Computed values

Task: estimate the r2SCAN meta-GGA result for Re at the coincidence interface of Cu(111) with Ru(0001) (substituting for Cu 3.2 Å from the interface plane, one solute atom per 0.72 nm², matched at 13:12 surface cells, rotated by 16.1°, Ru strained by -2.7% and -2.7%) (remark: not checked against measurements; an idealized interface, with no sites tried inside the Ru).
Answer: impurity segregation energy with respect to the substitutional position in bulk Cu (negative = attractive) -0.19 eV

Q: What does r2SCAN meta-GGA give for N on C's site with added H near the interface of nitrided SiO2 on the polar faces of 4H-SiC (interface 1, nitrided SiO2 against the Si face ((0001)) of 4H-SiC, 3.8 Å into the 4H-SiC) (remark: one site in one model; its depth differs with its charge; not checked against measurements)?
A: The energy to release H into an interstitial site 4.9 Å into 4H-SiC, Fermi level at the 4H-SiC valence-band maximum is -0.29 eV.